DFT results

Within RPBE, Mg at the Σ5 (310)[001] symmetric tilt grain boundary in fcc Rh (1.09 solute atoms per nm²) (remark: the same calculation in r2SCAN missed its lab check) is found to have a segregation energy from its most stable site in bulk Rh (negative if bound) (most stable site) of -0.50 eV.